Simulation summary

r2SCAN+rVV10 gives Se4 Sn2 Te2 Ti1 in C2/m (biaxially strained by -1% in the (001) plane) a V/N of 27.2 Å³ per atom. vdW-DF3-opt1 predicts that Cu6 Ge1 Pd1 in P-6m2 has a DOS within ~0.2 eV of EF of 0.294 states/eV per atom.